| Compound | Symmetry | measured | Functional | Result |
|---|---|---|---|---|
| CdBeO2 | I-42d | - | r2SCAN+rVV10 | interband spacing to the next-higher band at the electron band edge 4.26 eV; smallest energy separation to the next band among states near the valence band maximum 0.01 eV; mh* along the lightest direction 2.16 m_0; mh* along the heaviest direction 5.92 m_0; splitting between the spin-up and spin-down valence band maxima 0.00 eV; splitting between the top two valence bands at the VBM 0.31 eV |
| Ga₄GeSb₂Te | I4̄2m | - | r2SCAN+rVV10 | interband spacing to the next-higher band at the electron band edge 0.63 eV; smallest energy separation to the next band among states near the valence band maximum 0.00 eV; mh* along the lightest direction 0.28 m_0; mh* along the heaviest direction 0.31 m_0; splitting between the spin-up and spin-down valence band maxima 0.00 eV; splitting between the top two valence bands at the VBM 0.00 eV |
| MgCdTe2 | P-4m2 | - | r2SCAN | interband spacing to the next-higher band at the electron band edge 1.12 eV; smallest energy separation to the next band among states near the valence band maximum 0.00 eV; mh* along the lightest direction 0.77 m_0; mh* along the heaviest direction 0.81 m_0; splitting between the spin-up and spin-down valence band maxima 0.00 eV; splitting between the top two valence bands at the VBM 0.00 eV |
| AsP₃Si₂Zn₂ | C2 | - | r2SCAN+rVV10 | interband spacing to the next-higher band at the electron band edge 0.64 eV; smallest energy separation to the next band among states near the valence band maximum 0.07 eV; mh* along the lightest direction 0.24 m_0; mh* along the heaviest direction 0.86 m_0; splitting between the spin-up and spin-down valence band maxima 0.00 eV; splitting between the top two valence bands at the VBM 0.13 eV |
| SrSc2O4 | Cmcm | - | r2SCAN+rVV10 | interband spacing to the next-higher band at the electron band edge 0.49 eV; smallest energy separation to the next band among states near the valence band maximum 0.00 eV; mh* along the lightest direction 1.75 m_0; mh* along the heaviest direction 10.13 m_0; splitting between the spin-up and spin-down valence band maxima 0.00 eV; splitting between the top two valence bands at the VBM 0.07 eV |
| breyite (CaO₃Si) | - | - | r2SCAN+rVV10 | interband spacing to the next-higher band at the electron band edge 1.28 eV; smallest energy separation to the next band among states near the valence band maximum 0.08 eV; mh* along the lightest direction 1.08 m_0; splitting between the spin-up and spin-down valence band maxima 0.00 eV; splitting between the top two valence bands at the VBM 0.32 eV |
| wurtzite GaP | P6₃mc | GaP (phase not stated): hole mass = 0.6 m_e (4 K) | r2SCAN+rVV10 | interband spacing to the next-higher band at the electron band edge 1.53 eV; smallest energy separation to the next band among states near the valence band maximum 0.00 eV; mh* along the lightest direction 0.52 m_0; mh* along the heaviest direction 0.89 m_0; splitting between the spin-up and spin-down valence band maxima 0.00 eV; splitting between the top two valence bands at the VBM 0.00 eV |
| In4SiS4 | Pa-3 | - | r2SCAN | interband spacing to the next-higher band at the electron band edge 0.79 eV; smallest energy separation to the next band among states near the valence band maximum 0.00 eV; mh* along the lightest direction 1.36 m_0; mh* along the heaviest direction 1.36 m_0; splitting between the spin-up and spin-down valence band maxima 0.00 eV; splitting between the top two valence bands at the VBM 0.00 eV |